Computed values

At the DFT-PBE level, Pb₇S₄Se₃ [R-3m] (R-3m order with 43% unlike pairs) shows a relative energy vs. the R-3m ordering with 29% heteroatomic pairs of 0.046 meV per atom.